Calculated properties

GW (G0W0@PBE) predicts that CaTiO3 (calcium titanium oxide) (P4mm) has a computed VBM–CBM gap of 4.05 eV. As measured, CaTiO3 (perovskite, Pnma) has a band gap of 3.49 eV (commercial sample).
PET-OMat-S (machine-learned potential) gives SnSi5Ge6 (P3m1) (biaxial ε∥ = +1.5%, (0001) plane) a volume per atom of 23.7 Å3/atom.
WC gives CuAlTi2O6 (R3) (biaxial ε∥ = +1.2%, (0001) plane) a computed minimum direct band gap of 1.100 eV.
PBEsol gives Ta4WN5 (P-6m2) (+2% strain applied along the [0001] axis) a volume per atom of 10.6 Å3/atom.
PBE predicts that Al2NP (P3m1) has a volume per atom of 15.3 Å3/atom.
PBEsol predicts that CoRu3Ge2Si2 (Pm) has a DOS near EF (about ±0.2 eV) of 0.670 states/eV per atom, a spin polarisation in the vicinity of the Fermi level of -5.53 % and a maximum local spin moment of 0.494 μ_B.
PBE gives BaPbZrHfO6 (I-4) a computed VBM–CBM gap of 3.37 eV.
PET-OMat-S (machine-learned potential) gives CrWMoC2 (R3m) a formation energy of 0.03 eV/atom.
HSE06@PBE gives WMoO6 (Imma) (at 4.5 GPa) a computed minimum direct band gap of 1.821 eV.
HSEsol predicts that a 2D slab of SnPtS2Se2 (strained +1.2% along both in-plane axes) has a computed VBM–CBM gap of 1.76 eV.
TPSS predicts that La2CoNi (R3m) (at a pressure of 2 GPa) has a DOS near EF (about ±0.2 eV) of 1.173 states/eV per atom.
PBE gives RuAl (ruthenium monoaluminide) (R-3m) a DOS near EF (about ±0.2 eV) of 0.692 states/eV per atom and a ⟨vF⟩ of 4.440 10⁵ m/s.